With hybrid DFT (HSE06), we obtain for a Zr-for-Hf substitution neighboring an O vacancy defect in ferroelectric orthorhombic HfO₂ (charge +1, spin 1/2, on the O site with 3 Hf at a mean 2.10 Å, about C1 symmetry, nucleus: Hf with 6 O at 2.01 to 2.22 Å, 3.92 Å from the atom with the most spin) (remark: the electron may be partly the host's own; the isotropic part lacks core polarization) a principal ¹⁷⁷Hf hyperfine value (smallest in size) of 41.7 MHz, a principal ¹⁷⁷Hf hyperfine value (middle in size) of 43.3 MHz and a principal ¹⁷⁷Hf hyperfine value (largest in size) of 63.8 MHz.
Calculations on a La-for-Hf substitution neighboring an Y-for-Hf substitution in ordered Hf₀.₅Zr₀.₅O₂ (Pc) (polar orthorhombic phase, Hf and Zr in alternate (001) planes, charge -1, spin 1/2, about C1 symmetry, nucleus: Hf with 7 O at 2.05 to 2.19 Å, 3.12 Å from the atom with the most spin) with hybrid DFT (HSE06) (remark: this charge is never the stable one; the isotropic part lacks core polarization) yield a principal ¹⁷⁷Hf hyperfine value (smallest in size) of -7.38 MHz, a principal ¹⁷⁷Hf hyperfine value (middle in size) of -7.62 MHz and a principal ¹⁷⁷Hf hyperfine value (largest in size) of -8.30 MHz.